DFT results

amorphous InGaZnO4 generated with a cooling rate of 270 K/ps, O atom (bonded to 2 In, 1 Ga and 1 Zn at 1.86 to 2.30 Å), pristine structure from quench run 1 / r²SCAN with semicore states (remark: such values missed their lab check; a learned potential made the glass) / C_Q(¹⁷O): -2.10 MHz